{"compound": "LaF3 (0001)", "system": "reaction La(OCH3)* + F* + CH3OH(g) → La(OCH3)2* + HF(g) at a top La atom (originally bonded to 9 F), simulation cell with a 1.33 nm² cross-section parallel to the surface", "method": "ωB97M-V//r²SCAN+rVV10", "remark": "not checked against measurements", "reaction energy of the ligand's uptake [eV]": 0.51}
{"compound": "AlH(CH3)2Cl(a) → AlH(CH3)Cl(a) + CH3(a) at the Al-terminated Al3Ti(110) surface", "method": "rev-vdW-DF2", "remark": "this method puts whole depositions too far uphill", "ΔE of reaction with adsorbates at infinite separation [eV]": -0.06}
{"compound": "amorphous indium gallium zinc oxide with an atomic ratio of In:Ga:Zn = 3:1:2", "system": "interstitial H (charge 0; as H on metal; nearest metals In at 2.4 Å, Zn at 2.7 Å, Zn at 2.8 Å, Zn at 3.0 Å and In at 3.1 Å)", "method": "HSE06 on r²SCAN geometries", "remark": "not checked against measurements; a learned potential made the glass; the structure isn't a minimum in HSE06; this form is never the stable one in HSE06", "standard deviation σ of the entire In, Ga and H hyperfine pattern in ESR [mT]": 30.8, "overall ESR hyperfine broadening from In, Ga and H nuclei (standard deviation σ, single dominant nucleus excluded) [mT]": 19.9, "normalized participation ratio of the spin density (~170-atom cell)": 0.016}
{"compound": "gas-phase dissociative electron attachment e⁻ + LaCl3(OMe2) → LaCl2(OMe2) + Cl⁻", "method": "ωB97M-V//ωB97X-D3(BJ)", "remark": "not checked against measurements", "thermochemical onset at 0 K [eV]": 2.06}
{"compound": "first intermediate in the H2SO4-assisted hydrolysis of the Si-N bond of the silicon nitride cluster model Si(NHSiH3)2(OH)-NHSiH3 in aqueous solution", "system": "3 further explicit waters, etchant at 1 mol/L, its parts already together, associative path; at this point: adduct", "method": "B3LYP-D4/C-PCM", "Si(central)–N(leaving) bond length [Å]": 1.971}
{"compound": "rutile GeO2", "space_group": "P4_2/mnm", "system": "N dopant on an O site complexed with a vacant O site, spin-1/2 center with charge +2 and roughly C_2v symmetry", "method": "DD-PBE0 on HSE06 geometries", "net unpaired spin on all germanium atoms combined [electrons]": -0.03, "net unpaired spin on all nitrogen atoms combined [electrons]": 0.90, "net unpaired spin on all oxygen atoms combined [electrons]": 0.13}
{"compound": "Se-site N in free-standing GaSe single layer", "method": "r²SCAN+rVV10", "remark": "such values missed their lab check", "ε(1+/0) − Ev [eV]": -0.17, "Ec − ε(1+/0) [eV]": 2.76, "absolute (+1/0) transition level (vacuum level = 0) [eV]": -6.25, "ε(0/1-) − Ev [eV]": 1.02, "Ec − ε(0/1-) [eV]": 1.57, "absolute (0/-1) transition level (vacuum level = 0) [eV]": -5.06}
{"compound": "AlMe2Cl adsorbed on bare amorphous Al2O3", "system": "molecular adsorption, coverage 0.90 nm⁻²", "method": "rev-vdW-DF2//r²SCAN+rVV10", "remark": "not checked against measurements; one small patch, and a learned potential made the glass; at best metastable, as a reacted form is lower in r2SCAN+rVV10", "E_ads (vs. ½ [AlMe2Cl]2) [eV]": -1.93}
{"compound": "Si2Ti", "space_group": "Fddd", "system": "freestanding 1.24-nm-thick (010)-oriented thin film, a < b < c setting, 18 atomic planes, Si-terminated top and bottom, as-cut spacing of 0.72 Å to the next Ti plane, 300 K, I ∥ [10-1]", "method": "DFT (r2SCAN)", "remark": "not checked against measurements", "ballistic Landauer conductance per width [G₀/nm]": 7.36, "ballistic Landauer conductance per cross-sectional area G/A [×10¹⁵ S/m²]": 0.461, "ballistic conductance per unit area relative to bulk": 0.792, "bulk-normalized conductivity (CRTA, same τ as bulk)": 0.576}
{"compound": "non-crystalline In-Ga oxide of metal composition In:Ga = 3:1", "system": "In atom (bonded to 6 O; 3.50 Å from the defect) (the lower in coupling of 2 such) at an O vacancy holding two H (charge +2; as one H on metal and a hydroxyl; the missing O was bonded to 1 In and 2 Ga; nearest metals Ga at 1.7 Å, Ga at 2.2 Å, In at 2.4 Å, In at 3.2 Å and Ga at 3.4 Å)", "method": "DFT (r2SCAN)", "remark": "such values missed their lab check, which had only other elements; a learned potential made the glass; includes a lasting rearrangement of the glass", "C_Q(¹¹⁵In) [MHz]": 242, "EFG asymmetry parameter η": 0.06}
{"compound": "nitrogen-doped germanium (Fd-3m) with a substitutional dopant concentration of 8.1×10²⁰ cm⁻³ (1.85 at.%)", "system": "periodic dopants in charge state q = 0, undoped lattice parameters from r2SCAN, w/o SOC, CB edge taken as Ec(L)", "method": "HSE06 on r²SCAN geometries", "remark": "not checked against measurements; the band edge that is followed isn't the host's outermost in this method", "calculated undoped host band gap [eV]": 0.752}
{"compound": "wurtzite GaN", "system": "O dopant on a N site complexed with a vacant N site, ground-state structure at each charge state q", "method": "hybrid DFT (HSE06)", "remark": "not checked against measurements", "lowest principal elastic dipole moment at charge 0 (positive sign: defect expands the lattice) [eV]": -8.5, "intermediate eigenvalue of the elastic dipole tensor in charge state 0 (positive for lattice expansion) [eV]": -6.4, "largest principal value of the elastic dipole tensor in charge state 0 (positive for lattice expansion) [eV]": 10.2}
{"compound": "a shorted capacitor of wurtzite Al0.67Sc0.33N (0001) between Pt(111) electrodes", "system": "8 cation planes thick, ordered alloy with zigzag chains of the rarer cation, fcc Pt strained to fit the film, abrupt single-domain model", "method": "PBEsol on r²SCAN+rVV10 geometries", "remark": "the same calculation in HSE06 missed its lab check", "electron Schottky barrier height with polarization pointing away from the interface [eV]": 1.55, "EC − EF at the interface that the polarisation points towards [eV]": 1.88, "hole Schottky barrier height with polarization pointing away from the interface [eV]": 1.31, "p-type Schottky barrier with polarisation pointing towards the interface [eV]": 0.97}
{"compound": "initially bare monoclinic HfO2(-111), after replacing 6.9 O per nm² by 2 Br each", "system": "1.31 nm² cell", "method": "r²SCAN+rVV10", "remark": "a rebuilt layer, which a real surface needn't reach", "⟨q_Bader⟩, added Br, CN_Hf = 1 [e]": -0.54, "average Br–Hf distance for added Br with 1 bonded Hf neighbours [Å]": 2.467}
{"compound": "near-interfacial V_O in an amorphous Al2O3/InGaZnO4 bilayer, both layers amorphous", "system": "site in the amorphous InGaZnO4 film, 0.7 Å off interface 2, bonds to 1 aluminum, 1 gallium and 1 indium", "method": "hybrid DFT (HSE06)", "remark": "one site in one model", "net spin moment, q = +1 [Bohr magnetons]": 1, "minimum cross-vacancy Ga-In distance, q = +1 [Å]": 2.79, "maximum on-site spin moment from Hirshfeld partitioning, on Ga, charge state +1 [Bohr magnetons]": 0.42}
{"compound": "gaseous GaO2⁺", "system": "cation of: gallium dioxide", "method": "ωB97M-V//ωB97X-D3(BJ)", "remark": "a ground state's spin is unsure", "spin multiplicity of the ground state": 3}